DFT results

- beta-Ga2O3 [C2/m], Mn on Ga's site, charge 0, spin 2, on the Ga site with 6 O at a mean 2.00 Å, about C1 symmetry, nucleus: Ga with 6 O at 1.90 to 2.13 Å, 3.06 Å from the atom with the most spin: DD-PBE0 on HSE06 geometries (remark: the isotropic part lacks core polarization) isotropic hf interaction constant a of ⁶⁹Ga 8.31 MHz, ⁶⁹Ga anisotropic hyperfine parameter b (A∥ = a + 2b) 0.69 MHz
- wurtzite gallium mononitride [P63mc], N self-interstitial, charge +1, spin 1, about Cs symmetry, nucleus: Ga with 4 N at 1.96 Å, 2.91 Å from the atom with the most spin: PBEsol on HSE06 geometries (remark: the isotropic part lacks core polarization) isotropic hf interaction constant a of ⁶⁹Ga -6.82 MHz, ⁶⁹Ga anisotropic hyperfine parameter b (A∥ = a + 2b) 0.73 MHz